DFT results

crystal  space group  case  method  remark  result  expt.
orthorhombic Br2 I1 Tl3  Immm  -  GGA-PBEsol  -  G_VRH 7.04 GPa; Young's modulus (Voigt–Reuss–Hill average) 18.88 GPa; νH 0.340; longitudinal acoustic velocity (polycrystalline average) 2.083 km s⁻¹; polycrystalline transverse sound velocity 1.025 km s⁻¹  -
CaGe3S4  Pm  -2.4% biaxial strain in the (010) plane  r2SCAN+rVV10  doubtful: this method may have relaxed the cell to another structure than the given one; without LO-TO splitting  highest phonon wavenumber at q = 0 (without LO–TO splitting) 366 cm^-1  -
tetragonal Mg1 Ta3  P4/mmm  -  GAM  -  bulk modulus K 141 GPa  -
orthorhombic Mg2 O4 Zr1  Pbam  -  PET-MAD-S 1.6 (machine-learned potential)  -  lowest ω_opt(Γ) (< 0 if imaginary) 45.28 cm^-1  -
tetragonal Nb1 Ta2  I4/mmm  -  PET-MAD-S 1.6 (machine-learned potential)  -  bulk modulus K 125 GPa  -
tetragonal Ba1 Ca2 Pt1 Y1  P4/mmm  -  PBEsol+SOC  doubtful: it includes the strain energy of another functional's geometry  ΔEf -0.40 eV per atom  -
hexagonal Al1 Au1 Zr1  P6₃/mmc  uniaxial [11-20] strain of +3%, laterally clamped  GGA-PBEsol  -  DOS within ~0.2 eV of EF 0.837 states/eV per atom; E_strained − E_unstrained 11.89 meV per atom; uniaxial stress (tension positive) 6.986 GPa  -
Al7P3As2Sb2  R3m  -  HSE06 hybrid DFT  -  theoretical band gap 0.79 eV  -
A15 Mo3Ge  Pm-3n  -  HSE06 hybrid DFT  doubtful: it includes the strain energy of another functional's geometry  ΔEf -0.17 eV per atom  formation enthalpy = -21 kJ/mol, or -0.0544 eV/atom
Ti4GaGe  P4/mmm  -  r2SCAN meta-GGA  -  V/N 16.0 Å³/atom  -
rhombohedral Al3 Ga2 P2 Sb3  R3m  at a pressure of 1.5 GPa  HSE06 hybrid DFT  without LO-TO splitting  highest phonon wavenumber at q = 0 (without LO–TO splitting) 397 cm^-1  -
tetragonal In1 N4 Sc2 Y1  P4/mmm  +2% equibiaxial strain in (001), other strain components zero  GGA-PBEsol  without LO-TO splitting  highest phonon wavenumber at q = 0 (without LO–TO splitting) 517 cm^-1  -